{"compound": "Pb7S3Se3Te", "space_group": "Cm", "system": "neutral Te-on-Pb antisite (site 3 of 7), 42-atom simulation cell, with respect to the elemental phases", "method": "LDA", "remark": "doubtful: it includes the strain energy of another functional's geometry", "formation enthalpy [eV]": 2.03}
{"compound": "ordered Sn0.5Ge0.5O", "space_group": "P4/nmm", "system": "neutral H at an interstitial site, 32-atom simulation cell, with respect to the elemental phases", "method": "r²SCAN+rVV10", "remark": "doubtful", "formation enthalpy [eV]": 1.24}
{"compound": "Ga7AlP8", "space_group": "Pm", "system": "neutral Ga vacancy (site 1 of 5), 32-atom cell, from the pure elements", "method": "r2SCAN", "formation enthalpy [eV]": 4.79}
{"compound": "AgBa2In3Sn4", "space_group": "P-4m2", "system": "neutral Ag-on-In antisite (5-fold site), 30-atom simulation cell, with respect to the elemental phases", "method": "HSE06", "remark": "doubtful: it includes the strain energy of another functional's geometry", "formation enthalpy [eV]": -0.38}
{"compound": "IrMg2Si2", "space_group": "P4/mbm", "system": "neutral Ir monovacancy, 40-atom simulation cell, with respect to the elemental phases", "method": "LDA", "formation enthalpy [eV]": 3.93}
{"compound": "IrO6Sc3", "space_group": "R-3", "system": "neutral Sc monovacancy, 40-atom simulation cell, with respect to the elemental phases", "method": "PBEsol", "remark": "doubtful: two programs disagree under PBEsol", "formation enthalpy [eV]": 8.19}
{"compound": "GaIn3SSe3", "system": "neutral Se monovacancy (site 3 of 3) in a sheet, 32-atom simulation cell, with respect to the elemental phases", "method": "TM", "remark": "doubtful: it includes the strain energy of another functional's geometry", "formation enthalpy [eV]": 2.03}
{"compound": "As2S4Sr", "space_group": "P1", "system": "neutral Cu at an interstitial site, 35-atom simulation cell, with respect to the elemental phases", "method": "PBEsol", "formation enthalpy [eV]": 0.41}
{"compound": "AlCoPtTi", "space_group": "I-4m2", "system": "neutral Pt monovacancy, 32-atom simulation cell, with respect to the elemental phases", "method": "LAK", "remark": "doubtful: it includes the strain energy of another functional's geometry", "formation enthalpy [eV]": 2.86}
{"compound": "AuBPd3Y", "space_group": "P-31m", "system": "neutral B monovacancy, 36-atom simulation cell, with respect to the elemental phases", "method": "r²SCAN+SOC", "remark": "doubtful: it includes the strain energy of another functional's geometry", "formation enthalpy [eV]": 0.21}
{"compound": "AsF6H2LiO", "space_group": "Imma", "system": "neutral Li monovacancy, 44-atom simulation cell, with respect to the elemental phases", "method": "r²SCAN+rVV10", "formation enthalpy [eV]": 7.05}
{"compound": "ordered In0.75Al0.25Sb", "space_group": "C2", "system": "neutral Al-on-Sb antisite (next to 2 Al and 2 In), 48-atom simulation cell, with respect to the elemental phases", "method": "HSE06", "remark": "doubtful: it includes the strain energy of another functional's geometry", "formation enthalpy [eV]": 2.38}